{"compound": "In2HgSrGe", "space_group": "I4mm", "system": "(110) biaxial strain, ε = -0.8%", "method": "PBEsol", "remark": "doubtful", "density of states within about 0.2 eV of the Fermi level [states/eV per atom]": 0.309}